Simulation summary

rhombohedral magnesium cyanamide (MgCN$_{2}$) in R$\bar{3}$m, no. 166, (0001)-plane biaxial strain: -1% by GLLB-SC => calculated E$_{g}$ 6.16 eV
InS in R-3m, -3% biaxial strain in the (0001) plane, other dimensions held by HSE06+D3(BJ) => calculated E$_{g}$ 2.12 eV; vs experiment: unstrained InS (orthorhombic, Pnnm): band gap 1.9 eV
TaNbMoP3 in Cm by PBEsol => calculated E$_{g}$ 0.00 eV
orthorhombic MgAlInS$_{4}$ in P222, no. 16 by DD-RSH-CAM+SOC => calculated E$_{g}$ 3.74 eV
tetragonal ScTiCu$_{4}$GeAl in P4/mmm, no. 123 by PBEsol => calculated E$_{g}$ 0.00 eV
monoclinic Cu$_{2}$HgSiSTe$_{2}$Se in Cm, no. 8, shear strain of +2.4% between the [001] and [010] directions by HSE06 => calculated E$_{g}$ 1.08 eV
orthorhombic Ca$_{2}$MgAsSb in Cmc2$_{1}$, no. 36, at p = 6 GPa by LDA => calculated E$_{g}$ 0.71 eV
cubic ZrFeRhGa in F$\bar{4}$3m, no. 216, at p = 3 GPa by PBEsol => calculated E$_{g}$ 0.00 eV